Computed values

When orthorhombic Ag5Ca2 [Ibam, no. 72] is calculated with linear response in r²SCAN, the electron-phonon coupling strength is 0.26.
We ran linear response in r²SCAN on delta-InNi [Pm-3m, no. 221] and found that its electron-phonon coupling strength is 0.36.
We ran linear response in PBEsol on tetragonal LaNbSi3 [I4mm, no. 107] and found that its electron-phonon coupling strength is 0.74.
We ran linear response in r²SCAN on trigonal ClI2La4Pb2 [P-3m1, no. 164] and found that its electron-phonon coupling strength is 0.35.
When monoclinic Ga2Mg7Pd2 [C2/m, no. 12] is calculated with linear response in r²SCAN, the electron-phonon coupling strength is 0.30.
We ran linear response in r²SCAN on hexagonal CaP4Ru6 [P-6m2, no. 187] and found that its electron-phonon coupling strength is 0.34.
When orthorhombic ordered Sr0.5Ca0.5Zn [Pmc21, no. 26] is calculated with linear response in r²SCAN, the electron-phonon coupling strength is 0.41.
We ran linear response in PBEsol on orthorhombic Ag2InY6 [Immm, no. 71] and found that its electron-phonon coupling strength is 0.47.
When cubic Cu4HgTb [F-43m, no. 216] is calculated with linear response in r²SCAN, the electron-phonon coupling strength is 0.33.
We ran linear response in PBEsol on rhombohedral CuPd2Si4 [R-3m, no. 166] and found that its electron-phonon coupling strength is 0.90.
When orthorhombic Ge2LaNi [Cmcm, no. 63] is calculated with linear response in r²SCAN, the electron-phonon coupling strength is 0.40.
When orthorhombic BGaNb4 [Cmcm, no. 63] (spin-orbit: if heavy) is calculated with linear response in r²SCAN, the electron-phonon coupling strength is 0.452.
We ran linear response in r²SCAN on rhombohedral N2PrZr [R-3m, no. 166] and found that its electron-phonon coupling strength is 0.55.
We ran linear response in r²SCAN on V2GeC [P63/mmc] and found that its electron-phonon coupling strength is 0.48.
We ran linear response in r²SCAN on cubic BaCuGa [P213, no. 198] and found that its electron-phonon coupling strength is 0.163.
When monoclinic As4Sc8Se3 [C2/m, no. 12] is calculated with linear response in r²SCAN, the electron-phonon coupling strength is 0.28.